Calculated properties

Task: estimate the DFT-PBE result for trigonal SnTlCsF₆ (#156).
Answer: volumetric mass density 4.860 g/cc, ⟨d_NN⟩ 2.212 Å, cell length a 6.340 Å, lattice parameter c 5.595 Å, Tl–neighbour distance averaged over the 12 closest atoms 3.227 Å and Cs–neighbour distance averaged over the 12 closest atoms 3.386 Å

Task: estimate the DFT (LDA) result for Ti2Nb2C3N (I4/mmm).
Answer: volumetric mass density 6.741 g/cc, ⟨d_NN⟩ 2.151 Å, cell length a 4.338 Å, lattice parameter c 8.681 Å, N–neighbour distance averaged over the 6 closest atoms 2.186 Å and C–neighbour distance averaged over the 6 closest atoms 2.164 Å